Calculated properties

## p(2×2)-O on Ru(0001) at a quarter monolayer in hcp hollows, band of the C-H stretch of CH2 bonded to C and two Ru (the higher in wavenumber of 2 such; one mode per cell) at the reacting site after the step ZnEt2 → ZnEt* + Et*, cell area 1.0 nm²
PBEsol results
remark: such values missed their lab check in r2SCAN+rVV10; the product may have lower forms
harmonic wavenumber: 2957 cm-1

## interstitial-type H defect near the interface of an orthorhombic HfO2(100) layer on non-crystalline SiO2, 1.8 Å inside a-SiO2 from interface 1, coordinated by 1 O (q = +1) or 1 Si (q = -1)
r2SCAN results
remark: one site in one model; a metastable level in HSE06; the H stays a proton, with its electrons on the stack's own atoms; the same calculation in HSE06 missed its lab check
transition level above valence band of orthorhombic HfO2 (+1/0): 4.30 eV
transition level above valence band of orthorhombic HfO2 (0/-1): 1.38 eV

## H abstraction step Mo(N(CH3)2)4* → Mo(CH3NCH2)(N(CH3)2)3* + H* on molybdenum(321) at a CO precoverage of 6.6 nm⁻², surface cell area 1.67 nm²
optB88-vdW//rev-vdW-DF2 results
remark: the same calculation in rev-vdW-DF2 missed its lab check on clean surfaces' barriers; the layer rearranges into a higher form than its reference, and a lower one may exist
activation barrier from the adsorbed reactant: 0.66 eV

## product complex of the gas-phase protolysis Rh(MeCp)(chd) + HI → Rh(chd)I + MeCpH, singlet; MeCpH: 1-methylcyclopentadiene, chd: 1,3-cyclohexadiene
ωB97X-D3(BJ) results
H-C distance (bond that the reaction forms): 1.10 Å
H-C Mayer bond order (bond that the reaction forms): 0.94

## amorphous indium gallium zinc oxide with an atomic ratio of In:Ga:Zn = 5:1:6, O atom (bonded to 1 In, 1 Ga and 1 Zn; 2.93 Å from the defect) at an O vacancy holding one H (charge +1; as H on metal; the missing O was bonded to 3 In; nearest metals In at 2.1 Å, In at 2.3 Å, In at 2.5 Å, Zn at 3.4 Å and In at 3.5 Å)
LAK on r2SCAN geometries results
remark: such values missed their lab check; a learned potential made the glass
quadrupole coupling C_Q of ¹⁷O: 3.62 MHz

## the reaction NiHCl* → NiCl* + H* on Al-terminated NiAl(100)
r2SCAN+rVV10//rev-vdW-DF2 results
remark: this method puts whole depositions too far uphill
reaction energy (each species adsorbed separately): 0.29 eV

## zincblende ZnO with 8.33% La and 4.17% charge-compensating vacancies on the cation sublattice, zero pressure, one Zn42La4O48 SQS
r2SCAN+rVV10 results
effective coordination number of Zn: 4.0
mean bond length of Zn: 1.968 Å
effective coordination number of La: 4.8
mean bond length of La: 2.371 Å
effective coordination number of O: 3.6
mean bond length of O: 1.975 Å

## aqueous Ti(OH)3-OTi(OH)3 + HF2⁻ reaction (Ti–O cleavage, TiO2 cluster model), explicit solvation by 2 further H2O, 1 mol dm⁻³ etchant, mechanism in which the metal first coordinates the new ligand
PBE0-D3(BJ)/SMD//B3LYP-D4 results
remark: this method missed its lab check; the metal has fewer neighbors than in many solids, so may react far more easily than its film; the metal may hold too few waters; ωB97M-V's barriers on metals are below measured ones; forms with a further bridge, which can be much lower, were left out
Gibbs energy barrier at 25 °C (largest rise from the reactants or any minimum reached first): 46.5 kJ/mol
log10 of the Eyring rate per bond in s⁻¹ (25 °C, 1 mol/L of etchant): 4.6

## P6_3mc InN with a substitutional Ge_In concentration of 8.9×10²⁰ cm⁻³ (2.78% of In sites), neutral dopants arranged periodically, fixed undoped r2SCAN cell, without spin-orbit interaction
r2SCAN results
remark: the same calculation in HSE06 missed its lab check
rise of the absorption edge (undoped host with as many electrons in rigid bands): 1.741 eV
optical effective mass (undoped host with as many electrons in rigid bands): 0.426 m_e
unscreened plasma energy (undoped host with as many electrons in rigid bands): 1.70 eV

## α-cristobalite SiO2(101) slab with single (Q3) silanols at a coverage of 4.9 nm⁻², C atom (in a molecule with no bond to the surface; bonded to 3 H and C; one of 3 alike) of intact adsorbed tBuOH, coverage = 0.61/nm2
PBEsol ΔSCF on r2SCAN+rVV10 geometries results
remark: its lab check passed, but had no case like this
core-level C 1s binding energy (from the vacuum level of the adsorbate-free surface, calibrated to one measured line): 290.62 eV

## N_O-F complex near the a-Al2O3/a-InGaZnO4 interface, 6.5 Å deep in a-InGaZnO4, measured from interface 1
r2SCAN results
remark: one site in one model; includes a wider rearrangement of the stack; its depth differs with its charge; not checked against measurements
binding energy (positive if bound) relative to interstitial F 6.3 Å into the amorphous InGaZnO4 (Fermi level at the CBM of amorphous InGaZnO4): 0.27 eV

## H/Ge(100)-(2×1) with H-Ge-Ge-H dimers, etch step (*Ge)2(*GeH)Ge(OCH3) + HF(g) → (*Ge)2GeF(OCH3) + *GeH2 (HF breaking the Ge-Ge dimer bond), 1.28 nm² surface cell
transition-state theory on r2SCAN+rVV10 results
remark: this method missed its lab check on barriers
log10 of the rate of crossing the barrier in s⁻¹ (from the gas at 1 Torr, per free site, 25 °C): -11.8
log10 of the rate of crossing the barrier in s⁻¹ (from the gas at 1 Torr, per free site, 250 °C): -5.3
log10 of the rate of crossing the barrier in s⁻¹ (from the gas at 1 Torr, per free site, 600 °C): -1.7
log10 of the rate constant of crossing the barrier in s⁻¹ (from the adsorbed state, 25 °C): -11.6
log10 of the rate constant of crossing the barrier in s⁻¹ (from the adsorbed state, 250 °C): -1.0
log10 of the rate constant of crossing the barrier in s⁻¹ (from the adsorbed state, 600 °C): 4.7

## interstitially incorporated Li in amorphous Hf41Si11N48, starting positions at the largest voids, after relaxation, mean over sites
PBEsol on r2SCAN geometries results
remark: the same calculation in r2SCAN missed its lab check; a learned potential made the glass; single hops understate the barrier to diffusion
barrier of the easiest single hop: 1.29 eV
solution energy at the easiest hop's saddle (against bulk Li): 0.67 eV

## bare α-Al2O3(0001), one impact of a neutral 25 eV Ar atom, incident along the normal, aimed at a point 0.1 Å from the highest Al atom, on a line that passes 0.10 Å from Al at the top and 1.61 Å from O 0.1 Å below the top, slab at 0 K, depths below the host's highest atom, negative above it
r2SCAN molecular dynamics results
remark: one trajectory, not a mean
kinetic energy of the projectile (at 87.6 fs): 1.74 eV
kinetic energy of the projectile (at 108.6 fs): 1.86 eV
kinetic energy of the projectile (at 129.6 fs): 1.86 eV
kinetic energy of the projectile (at 150.6 fs): 1.83 eV
kinetic energy of the projectile (at 171.6 fs): 1.79 eV

## single Cd atom on freestanding 1H-phase MoSe2 monolayer with both Se atoms removed from each of two neighbouring columns
rev-vdW-DF2 on r2SCAN+rVV10 geometries results
remark: not checked against measurements
barrier to pass through the sheet from where it lands: 0.64 eV

## ordered Hf0.5Zr0.5O2 in No. 7, Ta_Hf–H_i pair, μ_tot(q = +1) = 1 μB, μ_tot(q = 0) = 0 μB, q = +1 in a metastable atomic configuration
HISS + one-dimensional multiphonon theory with HSE06 coupling results
remark: one charge is never the lowest (negative U); a lower electronic state was found; one vibration describes it poorly; other routes probably dominate; such values missed their lab check badly, and real capture can be far faster
direct multiphonon capture cross-section at 300 K (electron capture at charge +1): 1.1e-16 cm²

## oxidation of the Si–H bond in the silicon cluster model Si(SiH3)2(OH)–H by aqueous H2SO5, nonconcerted oxidation, 3 additional explicit H₂O, 1 M preformed etchant complex
ωB97M-V/SMD//B3LYP-D4 results
remark: this method missed its lab check
gas-phase electronic part of the Gibbs energy barrier at 25 °C: 23.7 kJ/mol
continuum solvation part of the Gibbs energy barrier at 25 °C: 46.7 kJ/mol
zero-point part of the Gibbs energy barrier at 25 °C: -2.2 kJ/mol
thermal enthalpy part of the Gibbs energy barrier at 25 °C: 1.6 kJ/mol
entropic (-TΔS) part of the Gibbs energy barrier at 25 °C: 49.7 kJ/mol

## amorphous In-Ga-Zn oxide (In:Ga:Zn = 3:2:1), O atom (bonded to 1 In, 1 Ga and 1 Zn; 3.02 Å from the defect) at an O vacancy (charge 0; the missing O was bonded to 3 In and 1 Zn; nearest metals In at 1.9 Å, Zn at 1.9 Å, In at 2.1 Å, In at 3.2 Å and Zn at 3.5 Å)
HSE06 on r2SCAN geometries results
remark: such values missed their lab check; a learned potential made the glass; it may ionize in a larger cell
quadrupole coupling C_Q of ¹⁷O: 4.15 MHz

## initially bare 4H-SiC(11-20), after adsorbing 11.2 F per nm², reaction HF(g) → F(surface) + 1/2 H2(g), 1.07 nm² cell
r2SCAN+rVV10 results
remark: this method missed its lab check on metals; a rebuilt layer, which a real surface needn't reach
mean reaction energy (from zero up to this coverage): -1.79 eV

## Al3Ru2 in No. 139
PBEsol on rescaled r2SCAN geometries results
remark: not checked against measurements
bulk ballistic conductance per area at 300 K (along [010]): 0.493 ×10¹⁵ S/m²

## dissociative ionization of gas-phase BCl2(hmds) via e⁻ + BCl2(hmds) → BCl2 + hmds⁺ (rearranged isomer) + 2 e⁻, hmds: bis(trimethylsilyl)amido
ωB97M-V//ωB97X-D3(BJ) results
remark: not checked against measurements
thermochemical threshold energy at 0 K: 11.29 eV

## S-substituted 3C-SiC (F-43m) at a doping level of 1.5×10²¹ atoms/cm³ (3.12% of C lattice positions), neutral dopants arranged periodically, fixed undoped r2SCAN cell, without spin-orbit interaction
HSE06 on r2SCAN geometries results
remark: not checked against measurements
spectral weight kept by the unfolded band (at the Fermi surface): 66 %
share of the band on S (at the Fermi surface): 4.4 %
share of the band on the replaced atom before doping (at the Fermi surface): 0.9 %

## pristine InAs(110), adsorbed product of the step TiCl4 → TiCl3* + Cl*, coverage = 0.64/nm2
r2SCAN on r2SCAN+rVV10 geometries results
remark: the product may have lower forms
shift of the vacuum level by the adsorbate (relative to the adsorbate-free surface): 0.33 eV

## amorphous In-Ga-Zn oxide (In:Ga:Zn = 1:3:2), Ga atom (bonded to 4 O; 2.88 Å from the defect) at interstitial H (charge +1; as a hydroxyl; nearest metals Ga at 2.4 Å, In at 2.5 Å, In at 2.5 Å, Zn at 2.7 Å and Ga at 2.9 Å)
HSE06 on r2SCAN geometries results
remark: such values missed their lab check; a learned potential made the glass
quadrupole coupling C_Q of ⁷¹Ga: -9.9 MHz

## O dangling bond (backed by one Ge) with F in place of the O near the interface of GeO2 on Ge(001), 5.0 Å deep in a-GeO2, measured from interface 2
r2SCAN results
remark: one site in one model; not checked against measurements
passivation reaction energy (negative if exothermic) exchanging atoms with F2 molecules and O2 molecules (Fermi level at mid-gap of Ge): -3.02 eV

## the third transition state in the aqueous cleavage of the Ge-Si bond of GeH2(OH)-SiH3 (a cluster model of SiGe) by OH⁻ with N(CH3)4⁺, 3 further explicit waters, etchant at 1 mol/L, its parts already together, associative path; at this point: H transfer
B3LYP-D4/C-PCM results
Ge-Si distance (bond to the leaving group): 4.192 Å
magnitude of the imaginary frequency: 1210 cm-1

## Al-terminated RuAl(100) with one Al atom in the surface plane replaced by Sc
rev-vdW-DF2 results
height of Sc above the clean surface's top atoms: 0.29 Å
displacement of Sc from the lattice site: 0.29 Å
distance from Sc to the nearest Ru: 2.61 Å
distance from Sc to the nearest Al: 3.05 Å
Bader charge of Sc: 1.29 e
largest displacement of a host atom: 0.05 Å

## vapor-phase ligand metathesis of MoH3Cl2 with BH3 giving MoH4Cl and BH2Cl
collision-limit rate theory on PBE0-D3(BJ)//ωB97X-D3(BJ) results
remark: not checked against measurements; no saddle was found, and the real rate may be far lower; the pair may lose H2 instead
log10 of an upper bound on the rate constant in cm³ molecule⁻¹ s⁻¹ (100 °C, high-pressure limit): -16.0
log10 of an upper bound on the rate constant in cm³ molecule⁻¹ s⁻¹ (200 °C, high-pressure limit): -14.4
log10 of an upper bound on the rate constant in cm³ molecule⁻¹ s⁻¹ (300 °C, high-pressure limit): -13.3
log10 of an upper bound on the rate constant in cm³ molecule⁻¹ s⁻¹ (400 °C, high-pressure limit): -12.6

## gas-phase abstraction Ir(acac)3 + H → Ir(CH3C(O)CHC(CH2)O)(acac)2 + H2, acac: acetylacetonate
PBE0-D3(BJ)//ωB97X-D3(BJ) results
remark: the same calculation in ωB97M-V missed its lab check on activation energies
activation enthalpy at 298 K (from separated reactants, doublet path): 13.7 kJ/mol

## gaseous WF5(SH), name: pentafluoro(sulfanyl)tungsten
binary-encounter-Bethe (BEB) theory on G0W0 levels//ωB97X-D3(BJ) results
remark: not checked against measurements
total electron-impact ionization cross section at 12 eV: 0.0969 Å²
total electron-impact ionization cross section at 15 eV: 0.654 Å²
total electron-impact ionization cross section at 20 eV: 2.77 Å²
total electron-impact ionization cross section at 30 eV: 6.99 Å²
total electron-impact ionization cross section at 50 eV: 11.2 Å²
total electron-impact ionization cross section at 70 eV: 12.8 Å²

## unsupported 6-cation-layer ZrO2 (001) slab cleaved from the antipolar Pbca phase, 10.1 × 5.3 × 5.1 Å cell setting, bare surfaces, 2 Zr replaced by Y in the 2nd cation layer and 1 O removed from the slab per 53 Å² cell
PBEsol on r2SCAN+rVV10 geometries results
remark: not checked against measurements
solution energy (taking up bixbyite Y2O3 and giving off monoclinic ZrO2): -0.276 eV per Y
change on doping in the vacuum-level step (face near the dopants minus far face): 1.02 eV

## antiferrodistortive TiSrO3, Au_Ti, total spin moment of 0 μB in the +1 charge state and 1 μB in the 0 charge state
HISS results
remark: one charge is never the lowest (negative U); depends on the cell's size; may include a distortion of the host itself; such values missed their lab check
vertical emission energy if radiative (electron capture at charge +1): 0.18 eV
vertical photoionization energy (electron release from charge 0): 3.21 eV
vertical emission energy if radiative (hole capture at charge 0): 0.84 eV
vertical photoionization energy (hole release from charge +1): 3.88 eV